Simulation summary

α-cristobalite SiO2(101) with 4.9 single silanols per nm², band of the Si-O stretch of OH bonded to Si (mixed with the motion of the slab's own bonds; the lower in wavenumber of 2 such; one mode per cell) at the reacting site after the step O-H* + Mo(NtBu)2(NMe2)2 → O-Mo(NtBu)2(NMe2)* + HNMe2, 1.6 nm² cell | rev-vdW-DF2 (remark: the product may have lower forms) | mean bond distance of the stretching bonds: 1.646 Å
H/Si(110) (H-capped everywhere but the reacting site), band of the antisymmetric Ge-H stretch of GeH3 bonded to Ge (one mode per cell) at the reacting site before the step GeH3* → GeH* + H2(g) (at two bonded surface atoms (Ge-GeH3 and Ge-H)), 1.3 nm² cell | r2SCAN+rVV10 | mean bond distance of the stretching bonds: 1.532 Å | k$_{∥}$ (Cartesian, interatomic, along the bond): 15.6 eV/Å²